According to HSE12+SOC, Te substituting for S in CdHg2S2Se in Cmc21 (1 in 12) has a calculated widest band gap in the vicinity of the Fermi level of 0.929 eV and a calculated E_gap (HOMO-LUMO) of 0.929 eV.

At the HSE06 level, ordered Cd0.6Zn0.4S in R3m, rhombohedral shows a calculated widest band gap in the vicinity of the Fermi level of 2.414 eV and a calculated E_gap (HOMO-LUMO) of 2.414 eV.

According to HSE06, ordered ZnSiP0.5As1.5 in C2, monoclinic has a calculated widest band gap in the vicinity of the Fermi level of 1.790 eV and a calculated E_gap (HOMO-LUMO) of 1.790 eV.

At the DD-RSH-CAM level, the point defect Ba_Rb in Br6 La1 Rb1 Tl2 in R3, rhombohedral (1 in every 4 substituted) shows a calculated widest band gap in the vicinity of the Fermi level of 4.985 eV, a calculated E_gap (HOMO-LUMO) of 0.920 eV, a total spin moment ms of the cell of 1 μ_B and a highest spin moment of any atom of 0.050 μ_B.